DFT results

cubic TiMo3 (space group Fm-3m, No. 225) by RPA@PBEsol (remark: doubtful: it includes the strain energy of another functional's geometry) => enthalpy of mixing ΔH_mix with respect to pure Im-3m molybdenum and Im-3m titanium -120.3 meV atom⁻¹
cubic Ti3Mo (space group Fm-3m, No. 225) by revTPSS (remark: doubtful: it includes the strain energy of another functional's geometry) => enthalpy of mixing ΔH_mix with respect to pure Im-3m molybdenum and Im-3m titanium -78.26 meV atom⁻¹